We ran LDA on Zr2SiGeO8 (space group I-4) (remark: doubtful: it includes the strain energy of another functional's geometry) and found that its ΔH_mix relative to ZrGeO4 (I41/a) and ZrSiO4 (I41/a) is 4.975 meV/atom.